Calculated properties

* RuZrTi$_2$N$_4$ (space group No. 187): HSE06 formation energy -0.84 eV per atom
* Ga$_2$InTe$_4$ (space group No. 6): r²SCAN+D3(BJ) formation energy -0.31 eV per atom